DFT results

Formula; Space group; Theory; Result; experiment
jadeite-type NaAlGe2O6; C2/c; r²SCAN; "crystal density 4.37 g/cm^3; energy relative to the most stable decomposition products 0 meV/atom; cohesive energy of the solid 5.20 eV atom⁻¹"; -
AlB2-type HfB2; P6/mmm; r²SCAN; "crystal density 11.20 g/cm^3; energy relative to the most stable decomposition products -273 meV/atom; cohesive energy of the solid 7.34 eV atom⁻¹; density of states at the Fermi level 0.09 per eV per atom"; density 11.2 g/cm³ (AlB2 type, X-ray density), cohesive energy 494 kcal/mol (derived from the formation enthalpy)
cubic V3P; Pm-3n; r²SCAN; "crystal density 6.27 g/cm^3; energy relative to the most stable decomposition products 17 meV/atom; cohesive energy of the solid 5.07 eV atom⁻¹; density of states at the Fermi level 0.41 per eV per atom"; -
Rb2CaSnF6; Fm-3m; r²SCAN; "crystal density 3.86 g/cm^3; energy relative to the most stable decomposition products 92 meV/atom; cohesive energy of the solid 4.33 eV atom⁻¹"; -
rhombohedral CsRb2Au3As2; R-3m; r2SCAN+rVV10; "crystal density 7.26 g/cm^3; energy relative to the most stable decomposition products -15 meV/atom; cohesive energy of the solid 3.08 eV atom⁻¹"; -
trigonal Sc2TlC; P-3m1; r²SCAN; "crystal density 6.84 g/cm^3; energy relative to the most stable decomposition products 53 meV/atom; cohesive energy of the solid 5.02 eV atom⁻¹; density of states at the Fermi level 0.45 per eV per atom"; -
thortveitite-type Mg2As2O7; -; r²SCAN; "crystal density 3.97 g/cm^3; energy relative to the most stable decomposition products -3 meV/atom; cohesive energy of the solid 4.69 eV atom⁻¹"; density 4.004 g/cm³ (thortveitite type, X-ray density)
trigonal Pb2HgBr6; P-31m; optB86b-vdW; crystal density 6.00 g/cm^3; -